{"formula": "orthorhombic SnBe₃S₃Se", "sg": "Pmm2", "xc": "WC", "remark": "doubtful: the gap is so narrow that the bands may be inverted", "electron band mass [m_0]": 0.62}
{"formula": "orthorhombic CCl₂F₂", "sg": "Fdd2", "case": "3 GPa", "xc": "r2SCAN+D3(BJ)", "electron band mass [m_0]": 2.17}
{"formula": "GaAlN2", "sg": "Cm", "case": "-1.6% biaxial strain in the (001) plane", "xc": "r2SCAN meta-GGA", "electron band mass [m_0]": 0.26}
{"formula": "orthorhombic Mg₄SSe₂Te", "sg": "C222", "case": "ordered variant in C222", "xc": "HLE17", "electron band mass [m_0]": 0.26}
{"formula": "LiAg2TaSe4", "sg": "P-42m", "xc": "AM05", "electron band mass [m_0]": 1.07}
{"formula": "triclinic C₇H₆FN₃O₄S₂", "sg": "P1", "xc": "optB88-vdW", "remark": "doubtful", "electron band mass [m_0]": 7.24}
{"formula": "orthorhombic SnZn₃S₂Se₂", "sg": "Cmm2", "xc": "HSE06 hybrid DFT", "electron band mass [m_0]": 0.27}
{"formula": "monoclinic C₄O₂Se₄", "sg": "P2₁/c", "xc": "EV93", "electron band mass [m_0]": 2.04}
{"formula": "trigonal In₂AlN₃", "sg": "P3m1", "xc": "DFT-LDA", "electron band mass [m_0]": 0.09}
{"formula": "Y4AlIn3O12", "sg": "P-1", "xc": "DFT (PBEsol)", "electron band mass [m_0]": 0.41}
{"formula": "double perovskite LiLa₂NbO₆", "xc": "DFT (PBEsol)", "electron band mass [m_0]": 2.05}
{"formula": "monoclinic BaAl₄O₇", "sg": "C2/c", "xc": "r2SCAN-L", "electron band mass [m_0]": 0.44}
{"formula": "monoclinic PbSnMgSe₃", "sg": "P2₁/m", "xc": "r2SCAN meta-GGA", "electron band mass [m_0]": 0.29}
{"formula": "Zn4SSe3", "sg": "Amm2", "xc": "DFT (PBEsol)", "electron band mass [m_0]": 0.11}
{"formula": "Ga2AlSb3", "sg": "Cm", "xc": "r2SCAN meta-GGA", "electron band mass [m_0]": 0.05}
{"formula": "trigonal LaYSiN₂O₂", "sg": "P3m1", "case": "using the LaYCN₂O₂ cell parameters", "xc": "DFT-LDA", "electron band mass [m_0]": 0.38}
{"formula": "trigonal RbCaSbBr₆", "sg": "P-31c", "xc": "DFT (PBEsol)", "remark": "doubtful", "electron band mass [m_0]": 3.80}
{"formula": "wolframite-type GaNbO₄", "xc": "r2SCAN meta-GGA", "electron band mass [m_0]": 1.08}
{"formula": "monoclinic LuTaSe₄", "sg": "P2/c", "xc": "r2SCAN meta-GGA", "electron band mass [m_0]": 1.22}
{"formula": "R-Nb2O5", "sg": "C2/m", "case": "+2% biaxial strain in the (010) plane, other dimensions held", "lab value": "Nb2O5 (α): electron mass 4 m_e (oxygen-deficient, n-type, Seebeck effect)", "xc": "HSE06 hybrid DFT", "electron band mass [m_0]": 0.72}
{"formula": "trirutile-type MgTa₂O₆", "case": "under uniaxial strain of +3% in the [110] direction, other dimensions fixed", "xc": "HSE06 hybrid DFT", "electron band mass [m_0]": 1.72}
{"formula": "rhombohedral Ba₂BiBr", "sg": "R-3m", "xc": "WC", "electron band mass [m_0]": 0.42}
{"formula": "orthorhombic CaNiF₅", "sg": "Immm", "xc": "r2SCAN meta-GGA", "remark": "doubtful", "electron band mass [m_0]": 2.11}
{"formula": "Y2HfN2S2", "sg": "I4/mmm", "xc": "r2SCAN meta-GGA", "electron band mass [m_0]": 0.27}
{"formula": "alpha-quartz GeO2", "sg": "P3121", "xc": "HSE06 hybrid DFT", "electron band mass [m_0]": 0.42}
{"formula": "tetragonal ordered Sn₀.₁Ge₀.₃Si₀.₆", "sg": "I-4m2", "xc": "MS1", "electron band mass [m_0]": 0.28}
{"formula": "hexagonal RbKSc₂S₄", "sg": "P-6m2", "xc": "TM", "electron band mass [m_0]": 0.67}
{"formula": "Ag4SiGeS6", "sg": "Cm", "case": "at 4 GPa", "xc": "DFT (PBEsol)", "electron band mass [m_0]": 0.22}
{"formula": "fcc Ar", "sg": "Fm-3m", "case": "(111) biaxial strain, ε = +1.6%", "lab value": "unstrained Ar (solid, Fm-3m): electron mass 0.5 m_e (from Wannier series of Xe impurity, impurity exciton spectra)", "xc": "r2SCAN+D3(BJ)", "electron band mass [m_0]": 0.57}
{"formula": "hexagonal CaMgOS", "sg": "P6₃mc", "xc": "r2SCAN meta-GGA", "electron band mass [m_0]": 0.35}
{"formula": "hexagonal Mg₂In₂O₅", "sg": "P6₃/mmc", "xc": "SCAN", "electron band mass [m_0]": 0.27}
{"formula": "Rb2TeBr2Cl2I2", "sg": "C2/m", "xc": "HSE06 hybrid DFT", "remark": "doubtful", "electron band mass [m_0]": 0.64}